{"formula": "wurtzite AlN", "sg": "P63mc, no. 186", "case": "V(Al)-Be(Al), net spin moment: 1 μB for charge -1, 0 μB for charge -2", "xc": "HSE", "remark": "the spin is unsure; may be a broken-symmetry spin state; the pair isn't bound at some charges; from an extrapolated curve; such barriers missed their lab check, and real ones can be far lower", "classical hole capture barrier at charge -2 from the configuration coordinate diagram [eV]": 1.97}